harmonic transition-state theory on rev-vdW-DF2 gives the reaction (CH3)2NNH2* → N(CH3)2* + NH2* on Mo(110) precovered with 10.7 NH per nm² (1.12 nm² cell) (remark: this method missed its lab check on clean surfaces' barriers; any barrier to entering the layer is left out; may be too fast, as any rise to the separated fragments isn't counted; further bonds break past the saddle) a common logarithm of the reaction probability per surface collision from the gas phase at 300 °C, layer blocking not included of -4.3.
harmonic transition-state theory on rev-vdW-DF2 gives H abstraction from CH3CH(CH3)OH* to give CH3CH(CH3)O* and H* on Ru(0001) bearing 1.3 PhEt per nm² (1.59 nm² cell, PhEt: ethylbenzene) (remark: this method missed its lab check on clean surfaces' barriers; any barrier to entering the layer is left out; may be too fast, as any rise to the separated fragments isn't counted) a common logarithm of the reaction probability per surface collision from the gas phase at 300 °C, layer blocking not included of -0.5.